compound & theory & remark & result \\
\hline
the reaction C2H4* → 2 CH2* on Mo(321) & harmonic transition-state theory on RPBE//rev-vdW-DF2 & - & base-10 logarithm of the forward reaction rate constant in s⁻¹ at 200 °C 6.0; base-10 logarithm of the forward reaction rate constant in s⁻¹ at 300 °C 7.4; base-10 logarithm of the forward reaction rate constant in s⁻¹ at 400 °C 8.4; 300 °C reverse rate constant per site at unit coverages, log10(k/s⁻¹) 4.0; log₁₀ of the surface reaction probability per collision from the gas phase at 300 °C -2.6 \\
the reaction Ru(C6H6)* → Ru* + C6H6* on Ru(0001) & harmonic transition-state theory on RPBE//rev-vdW-DF2 & DFT didn't follow the whole path & base-10 logarithm of the forward reaction rate constant in s⁻¹ at 200 °C -2.7; base-10 logarithm of the forward reaction rate constant in s⁻¹ at 300 °C -0.2; base-10 logarithm of the forward reaction rate constant in s⁻¹ at 400 °C 1.5; 300 °C reverse rate constant per site at unit coverages, log10(k/s⁻¹) 2.8 \\